Calculated properties

compound, functional, result
"NV defect (q = −1) in 3C-SiC with strain components of +0.8%, +0.8% and 0% and isotopic fractions of 2.5% carbon-13 and 2.5% silicon-29", VASP (HSE06) and PyCCE, nuclear memories per centre 0.560; Ramsey time T2* 2.02 µs; Hahn-echo time T2 1.41 ms
"NV⁻ center in diamond with two Ge atoms at cap sites and 0.57% ¹³C under (+1, +1, 0)% strain", r²SCAN hyperfine tensors, nuclear memories per centre 0.240